{"compound": "gaseous CH2I2", "system": "name: diiodomethane", "method": "binary-encounter-Bethe (BEB) theory on Hartree-Fock orbitals with an ωB97M-V threshold", "remark": "not checked against measurements", "total electron-impact ionization cross section at the peak [Å²]": 13.0, "E(σ_max) for electron-impact ionization [eV]": 57}
{"compound": "gas-phase dissociation La(iPrCp)2 → La(iPrCp) + iPrCp", "method": "r²SCAN-D4//ωB97X-D3(BJ)", "remark": "not checked against measurements; a ground state's spin is unsure", "D_0 [eV]": 4.02}
{"compound": "otherwise adsorbate-free Si(001)(2×1)", "system": "band of the antisymmetric Si-H stretch of SiH2 bonded to two Si (one mode per cell) at the reacting site before the step SiH2* → Si* + H2(g) (bridging the two atoms of one dimer (Si and Si)), cell area 2.4 nm²", "method": "rev-vdW-DF2", "remark": "not checked against measurements", "absolute IR intensity A per cell (E-field perpendicular to the surface) [km/mol]": 0.0}
{"compound": "gallium nitride (GaN)", "system": "Al-vacancy pair (Al_Ga–V_Ga), charge -1, spin 1, about C1 symmetry, nucleus: Ga with 4 N at 1.92 to 1.96 Å, 1.92 Å from the atom with the most spin, the 2nd highest in isotropic coupling's size of 3 such", "method": "HSE", "⁶⁹Ga nuclear quadrupole coupling eQV_zz/h [MHz]": 11.4, "nuclear quadrupole coupling asymmetry η": 0.77, "integrated spin magnetization in the atom's Voronoi volume [electrons]": -0.004, "s-projected spin magnetization within the atom's PAW sphere [electrons]": -0.006, "site-projected net spin of p character (PAW sphere) [electrons]": -0.011, "integrated d spin density inside the atomic PAW sphere [electrons]": 0.009}
{"compound": "gaseous B(vinyl)3⁺", "system": "doublet, cation of: trivinylborane", "method": "ωB97X-D3(BJ)", "shortest B–C bond length (central atom to ligand) [angstrom]": 1.507, "maximum centre-to-ligand B–C distance [angstrom]": 1.559, "minimum bond angle θ(C–B–C) [deg]": 87, "maximum bond angle θ(C-B-C) [deg]": 137}
{"compound": "transition state in the aqueous oxidation of the Si-B bond of Si(OH)3-BH3⁻ (a cluster model of boron-doped silicon) by H2O2", "system": "3 further explicit waters, etchant at 1 mol/L, one-step oxidation; at this point: Si-O forms, B-O forms, Si-B breaks, O-O breaks and H transfer", "method": "ωB97M-V/SMD//B3LYP-D4", "remark": "probably too high, as this functional overestimates saddles with a long O-O bond", "Wiberg index of the scissile Si–B bond to the leaving group": 0.73, "IAO net charge q(Si) of the central atom [e]": 1.63, "IAO charge on the leaving B [e]": -0.68, "Wiberg bond index (WBI) for the incipient Si–O bond": 0.30}
{"compound": "dissociation of gaseous CHBr₂⁺ into CHBr and Br⁺", "method": "ωB97M-V//ωB97X-D3(BJ)", "remark": "not checked against measurements; a ground state's spin is unsure", "fragmentation energy at 0 K [eV]": 6.57}
{"compound": "gas-phase dissociative ionization e⁻ + GaCl3(OMe2) → GaCl3 + Me2O⁺ + 2 e⁻", "method": "B2GP-PLYP-D3(BJ)//ωB97X-D3(BJ)", "remark": "not checked against measurements", "thermochemical onset at 0 K [eV]": 10.95}
{"compound": "tetragonal rutile tin dioxide", "system": "interstitial Ti atom (Tiᵢ)", "method": "r²SCAN with HSE06 band edges", "remark": "a lower state may be missing; an unsure finite-size correction; such peaks were too low in GaN", "emission peak energy for radiative hole capture in charge state +3 [eV]": 1.20}
{"compound": "Ca-doped tetragonal (P42/nmc) ZrO₂ with Ca on 3.12% of cation sites and compensating vacancies on 1.56% of O sites", "system": "Zr₃₁CaO₆₃ SQS supercell, one configuration, matched to the polar phase's (001) plane at -3% biaxial strain, own lowest-energy orientation", "method": "r²SCAN+rVV10", "remark": "this method missed its lab check", "⟨ε^S⟩, static relative permittivity": 36.9, "out-of-plane static permittivity at constant strain, with the four-fold axis perpendicular to the film": 19.0, "lowest principal static dielectric constant at constant strain": 19.0, "intermediate principal clamped static permittivity ε^S": 41.2, "highest principal static k value at fixed strain": 50.5}
{"compound": "Wulff-shaped particle of tetragonal (P42/nmc) HfO2", "system": "with water at a chemical potential of -1.0 eV from a free molecule's energy at 0 K, from bulk and surface energies alone", "method": "one-shot HSE06 on r²SCAN+rVV10 orbitals and geometries", "remark": "the same calculation in r2SCAN+rVV10 missed its lab check; rough under about 2 nm", "equivalent sphere diameter below which it is more stable than the monoclinic (P21/c) phase (at that phase's density) [nm]": 0.52}
{"compound": "H_i defect in amorphous In-Ga-Zn oxide, cation ratio In:Ga:Zn = 2:1:2", "system": "independent structural model 7 with 161 atoms", "method": "HSE06 (relaxed in HSE06)", "remark": "a learned potential made the glass; the activation energy is too high, to judge by measurements", "activation energy for long-range migration out of the deepest trap site, charge +1 [eV]": 1.41}
{"compound": "CH₂CNHC(ads) → CH₂CNC(ads) + H(ads) on the Ru(0001) surface", "method": "harmonic transition-state theory on optB88-vdW//rev-vdW-DF2", "remark": "the same calculation in rev-vdW-DF2 missed its lab check on barriers", "log10(k_1/s⁻¹), forward step, T = 200 °C": 1.5, "log10(k_1/s⁻¹), forward step, T = 300 °C": 3.6, "log10(k_1/s⁻¹), forward step, T = 400 °C": 5.0, "log10 of the reverse rate constant in s⁻¹ at 300 °C, per site at unit coverages": 2.5}
{"compound": "4H-SiC(000-1), with one H on each top C atom", "system": "recoil ejection of CH from the surface, outward momentum normal to the surface imparted to the entire CH moiety, attached via 3 C–Si bonds with its C lying 1.10 Å beneath the topmost atom, 0.98 nm² simulation cell, 0 K", "method": "HSE06 on r²SCAN geometries", "remark": "not checked against measurements", "energy cost of removing a neutral CH group with both fragment and surface held rigid [eV]": 10.57}
{"compound": "NiAl", "space_group": "Pm-3m", "system": "free-standing 0.72 nm thick (100) film, 5 atomic layers, both faces Al-terminated, with 6.1 Cl atoms/nm² adsorbed in an ordered layer on the top face, 300 K, current along [011]", "method": "PBEsol on rescaled r²SCAN geometries", "remark": "not checked against measurements", "ballistic electrical conductance per unit width with a rigid -0.2 eV shift of the Fermi level [G₀/nm]": 9.37, "ballistic electrical conductance per unit width with a rigid -0.1 eV shift of the Fermi level [G₀/nm]": 8.36, "ballistic electrical conductance per unit width with a rigid +0.1 eV shift of the Fermi level [G₀/nm]": 8.95, "ballistic electrical conductance per unit width with a rigid +0.2 eV shift of the Fermi level [G₀/nm]": 9.49}
{"compound": "BH₂N(C(CH₃)(NCH₃))(CH₃)* → Me-amd* + BH₂* on the Ir(111) surface", "system": "Me-amd: N,N'-dimethylacetamidinate", "method": "harmonic transition-state theory on r²SCAN+rVV10//rev-vdW-DF2", "remark": "the same calculation in rev-vdW-DF2 missed its lab check on barriers; a bond is so stretched that an adsorbate may be little more than its pieces; only an estimate, as no saddle converged; further bonds break past the saddle", "log10(k_1/s⁻¹), forward step, T = 200 °C": 5.5, "log10(k_1/s⁻¹), forward step, T = 300 °C": 7.0, "log10(k_1/s⁻¹), forward step, T = 400 °C": 8.1}